Computed values

compound  system  theory  total spin moment per cell [Bohr magnetons]  maximum spin magnetic moment on a single atom [Bohr magnetons]
CaTi2O4-type magnesium aluminate  substitutional phosphorus on the magnesium site (P_Mg), 1 out of 10  r²SCAN  1  0.272